Computed values

Task: estimate the ωB97M-V/SMD//B3LYP-D4 result for the aqueous cleavage of the Ge-Ge bond of Ge(GeH3)(OH)2-GeH3 (a cluster model of germanium) by HF2⁻ (1 further explicit water, etchant at 1 mol/L, associative path) (remark: this method missed its lab check; with so few waters the separated reactants lie too high, so the etchant seems too reactive).
Answer: relative Gibbs energy of the post-reaction complex (25 °C, separated reactants as zero) -15.0 kJ mol⁻¹

Q: What does LAK on r²SCAN geometries give for an O atom (bonded to 3 In and 1 Zn at 1.97 to 2.22 Å) in amorphous In-Zn-O with In:Zn = 1:1 (quenched structure 7, no defects) (remark: such values missed their lab check; a learned potential made the glass)?
A: The NQCC C_Q for ¹⁷O is -2.41 MHz.

Task: estimate the optB86b-vdW on r²SCAN geometries result for Sb on Ti's site in TiN (Fm-3m) (rich limits set by the pure elements or spontaneous vacancies, ignoring other compounds) (remark: not checked against measurements).
Answer: defect formation energy of dissolved Sb, Ti-rich chemical potentials, bulk Sb reference 7.22 eV and defect formation energy of dissolved Sb, N-rich chemical potentials, bulk Sb reference 4.70 eV

Q: What does rev-vdW-DF2 give for the band of the umbrella of CH3 bonded to N (mixed with the antisymmetric deformation of CH3 bonded to N; 6 modes per cell) at the reacting site after the step Ge-H* + Hf(NMe2)4 → Ge-Hf(NMe2)3* + HNMe2 on H–Ge(111) (one Ge–H bond per surface Ge) (1.2 nm² supercell) (remark: the product may have lower forms)?
A: The mean harmonic wavenumber weighted by IR intensity is 1406 cm-1.

Task: estimate the HISS result for a near-interface C_O defect in a-Al₂O₃/In₂O₃(001) (bixbyite) (6.2 Å inside the bixbyite In₂O₃ layer, measured from interface 1) (remark: one site in one model; a metastable level in HSE06; the defect moves or rebonds away from this site; a nearby site is lower; a lower state of another sort isn't counted; includes a wider rearrangement of the stack; an unsure charge correction; the same calculation in HSE06 missed its lab check).
Answer: position of the +5/+4 defect level above the bixbyite In₂O₃ valence band maximum 2.14 eV

Task: estimate the DFT (r2SCAN) result for the complex formed by an O vacancy and a H interstitial defect (V_O–Hᵢ) in ZrSiO₄ (I4₁/amd, no. 141) (charge -3, C1 symmetry, local vibrational mode: the highest of 3, mainly a stretch of Zr-H).
Answer: ω_harm 1656 cm-1 and harmonic frequency with the defect's H replaced by D 1181 cm-1

Task: estimate the HSE06+D3(BJ) result for an O dangling bond (backed by one Si) with added H near the interface of amorphous SiO2 on monolayer MoS2 (0.5 Å into the amorphous SiO2 from interface 1) (remark: one site in one model; includes a wider rearrangement of the stack; a lower structure may be missing; this method missed its lab check).
Answer: passivation energy relative to molecular H₂, EF at mid-gap of single-layer MoS₂, negative when exothermic -2.52 eV

Q: What does PBE0-D3(BJ)/SMD//B3LYP-D4 with 12 explicit outer waters give for the aqueous-phase ligand exchange [Ce(C₂O₄)(H₂O)₆]²⁺ + C₂O₄²⁻ → [Ce(C₂O₄)₂(H₂O)₅] + H₂O (ligand, in any protonation state: oxalate) (remark: the same calculation in ωB97M-V/SMD missed its lab check; the method's mean absolute error on like measurements is 3.3 log units)?
A: The binding constant expressed as log10 K at 25 °C is 7.5.

Task: estimate the HISS result for interstitial O near the interface of amorphous HfO2 on amorphous InGaZn4O7 (1.6 Å into the amorphous HfO2 from interface 2, bonded to 1 O at charge +2, bonded to 1 Hf + 1 In + 2 Zn at charge -2) (remark: one site in one model; a metastable level in HSE06; its depth differs with its charge; the same calculation in HSE06 missed its lab check).
Answer: trap energy ET − EV for the +1/0 transition, with respect to the a-InGaZn₄O₇ valence band 2.38 eV

Q: What does DFT (r2SCAN) give for ZnTe (F-43m) with Br on 1.56% of the Te sites (2.8×10²⁰ cm⁻³) (periodic array of neutral dopants, at the undoped r2SCAN+rVV10 lattice, no spin-orbit coupling) (remark: not checked against measurements)?
A: The dopant-induced shift of the lowest CBM sublevel is -0.139 eV, the unfolding weight of the lowest-energy CBM sublevel is 76 %, the change in energy on doping of the second-lowest level arising from the conduction band edge splitting is 0.189 eV and the spectral weight of the second-lowest CBM-derived level is 21 %.

Q: What does r²SCAN+rVV10//rev-vdW-DF2 give for the reaction Ti(N(CH3)2)2Cl2* → Ti(N(CH3)2)2Cl* + Cl* on Si/Ti-terminated C54-TiSi2(131) (axes a < b < c) (remark: this method puts whole depositions too far uphill)?
A: The reaction energy at infinite separation of the adsorbed species is -0.91 eV.

Task: estimate the rev-vdW-DF2 result for Ni(CH3CH(CH2)CH3)(tmeda)Cl adsorbed on Al-terminated Ni2Al3(10-11) (tmeda: tetramethylethylenediamine) (remark: this method missed its lab check; some starts fell apart, so it may be short-lived).
Answer: formation energy relative to Ni(s), CH₄(g), NH₃(g), HCl(g) and H₂(g) 6.82 eV

Q: What does PBEsol on HSE06 geometries give for a substitutional Cr impurity at the Ti site (Cr_Ti) in rutile TiO₂ (P4₂/mnm, no. 136) (charge 0, spin 1, about C2 symmetry, nucleus: Ti with 6 O at 1.85 to 2.09 Å, 3.55 Å from the atom with the most spin, mean of 2 alike)?
A: The Voronoi spin population of the atom is 0.014 electrons.

Task: estimate the TASK on r²SCAN+rVV10 geometries result for the W/o-HfO₂/W stack in short circuit ((001)-oriented Pca2_1 film, (110)-oriented metal) (8 cation planes thick, bcc W strained to fit the film, abrupt single-domain model, polarization counted from cubic fluorite, with 1/2 O added and 1/2 H added for each outermost cation at its top interface, at the bottom electrode) (remark: the same calculation in r2SCAN+rVV10 missed its lab check; includes any change in the interface's bonding).
Answer: electron barrier with polarization pointing away from the electrode minus that with it pointing toward the electrode -0.60 eV

Task: estimate the rev-vdW-DF2//r²SCAN+rVV10 result for the etch step *TaOF + *F → TaOF2(g) (the Ta is an adatom, and takes F from the terrace) on Ta(110) with 0.8 F per nm² on its terrace (1.23 nm² cell) (remark: not checked against measurements; its electronic state is in doubt; the open-shell product is less sure).
Answer: reaction energy including product desorption 4.51 eV

Q: What does DFT (r2SCAN) give for the complex formed by a substitutional F impurity at the O site and an O vacancy (F_O–V_O) in zircon-type HfSiO₄ (charge -1, Cs symmetry, atom: the defect's F, with 2 Hf, 1 O and 1 Si as neighbours)?
A: The single-atom spring constant k_max along the stiffest direction with all other atoms clamped is 14.3 eV/Å², the self-force constant along the middle principal axis with the rest of the lattice frozen is 8.44 eV/Å² and the on-site force constant along the softest direction (all other atoms fixed) is 2.38 eV/Å².